DFT results

β-Si$_3$N$_4$ [P6$_3$/m], nearest-neighbor Si$_\text{N}$–Ti$_\text{Si}$ pair, charge +1, on the N site with 3 Si at 1.73 Å, atom: Ti with 4 N at 1.86 to 2.50 Å and 1 Si at 2.43 Å, part of the defect by r2SCAN ΔSCF (remark: such values missed their lab check, which had only other elements) -> initial-state part of the Ti 2p shift (relative to Ti on Si's site at charge 0) -0.15 eV